Compound; Space group; System; Functional; Remark; Result
Zr3Ti3CoSe2; P-62m; -; r2SCAN meta-GGA; -; density of states N(E) averaged over approximately E_F ± 0.4 eV 0.743 states/eV per atom
Nb4CrSi3; I4/mcm; -; HISS; -; density of states N(E) averaged over approximately E_F ± 0.4 eV 0.390 states/eV per atom
hP12-WB2; -; gold incorporated on the tungsten sublattice, x_Au = 25%; PBEsol+SOC; -; density of states N(E) averaged over approximately E_F ± 0.4 eV 0.271 states/eV per atom
TaCoAl5; P4/mmm; ruthenium incorporated on the cobalt sublattice, 1/4 substitution; GGA-PBEsol; -; density of states N(E) averaged over approximately E_F ± 0.4 eV 0.468 states/eV per atom
Co2FeAl; Fm-3m; V substituting for Co, 1 in 16; r2SCAN meta-GGA; doubtful; "density of states N(E) averaged over approximately E_F ± 0.4 eV 0.402 states/eV per atom; spin polarisation near the Fermi level -8.82 %; net spin magnetisation per cell 36.4 μ_B; largest local magnetic moment (spin contribution) 2.977 μ_B"
Al5S6; C2/m; -; TASK; -; density of states N(E) averaged over approximately E_F ± 0.4 eV 0.221 states/eV per atom
ScCoBN; P4/nmm; indium incorporated on the scandium sublattice, 1/8 substitution; HISS; -; density of states N(E) averaged over approximately E_F ± 0.4 eV 0.096 states/eV per atom
Au5In6Sb4; P1; -; GGA-PBEsol; -; density of states N(E) averaged over approximately E_F ± 0.4 eV 0.381 states/eV per atom
TaNbRu5Co; P4/mmm; neutral Nb-on-Ta antisite, 32-atom cell; HSE06 hybrid DFT; -; density of states N(E) averaged over approximately E_F ± 0.4 eV 0.839 states/eV per atom
Mg2YPt9; P4/mmm; silver incorporated on the magnesium sublattice, 1/4 substitution; HSE06 hybrid DFT; -; density of states N(E) averaged over approximately E_F ± 0.4 eV 0.648 states/eV per atom
Ti3ZnC2 MAX phase; -; -; r2SCAN meta-GGA; -; density of states N(E) averaged over approximately E_F ± 0.4 eV 0.434 states/eV per atom
W; Pm-3n; Pt substituting for W (12-fold site), 1 in 32; HSE06 hybrid DFT; -; density of states N(E) averaged over approximately E_F ± 0.4 eV 0.351 states/eV per atom
Ag12Zn3Sn; P4/mmm; -; GGA-PBEsol; -; density of states N(E) averaged over approximately E_F ± 0.4 eV 0.281 states/eV per atom
ScNi2Si; P6_3/mmc; neutral antisite nickel on the silicon sublattice, 32 atoms per supercell; r2SCAN meta-GGA; -; density of states N(E) averaged over approximately E_F ± 0.4 eV 0.557 states/eV per atom
Hf2Ge; I4/mcm; Zn substituting for Ge, 1 in 8; vdW-DF3-opt1; -; density of states N(E) averaged over approximately E_F ± 0.4 eV 0.600 states/eV per atom
Cr3Si-type Nb3Al; -; -; mBEEF; -; density of states N(E) averaged over approximately E_F ± 0.4 eV 1.211 states/eV per atom
Sc3Ni4P4; C2/m; neutral antisite nickel on the scandium sublattice (6-fold site), 33 atoms per supercell; r2SCAN meta-GGA; -; density of states N(E) averaged over approximately E_F ± 0.4 eV 0.406 states/eV per atom
LaYSc6; P-6m2; neutral scandium-site vacancy (site 2 of 2), 24 atoms per supercell; r2SCAN+SOC; -; density of states N(E) averaged over approximately E_F ± 0.4 eV 1.565 states/eV per atom
Rh4CoAl5; P4/mmm; Ni substituting for Co, 1 in 4; GGA-PBEsol; -; "density of states N(E) averaged over approximately E_F ± 0.4 eV 0.344 states/eV per atom; spin polarisation near the Fermi level 1.72 %; largest local magnetic moment (spin contribution) 0.356 μ_B"
Sc4Ga2CN; P-3m1; -; r2SCAN meta-GGA; -; density of states N(E) averaged over approximately E_F ± 0.4 eV 0.415 states/eV per atom
Zr2Si; I4/mcm; -; r2SCAN+SOC; -; density of states N(E) averaged over approximately E_F ± 0.4 eV 0.529 states/eV per atom
MgIn12Sn3; P4/mmm; neutral antisite tin on the indium sublattice (site 4 of 5), 32 atoms per supercell; GGA-PBEsol; -; density of states N(E) averaged over approximately E_F ± 0.4 eV 0.437 states/eV per atom
gamma-TiAl; -; arsenic incorporated on the aluminum sublattice, x_As = 12.5%; HSE06 hybrid DFT; -; density of states N(E) averaged over approximately E_F ± 0.4 eV 0.499 states/eV per atom
TaMn3Ni12; P4/mmm; iron incorporated on the nickel sublattice (site 3 of 5), x_Fe = 8.33%; DFT-LDA; -; "density of states N(E) averaged over approximately E_F ± 0.4 eV 1.077 states/eV per atom; spin polarisation near the Fermi level 24.96 %; net spin magnetisation per cell 12.98 μ_B; largest local magnetic moment (spin contribution) 3.037 μ_B"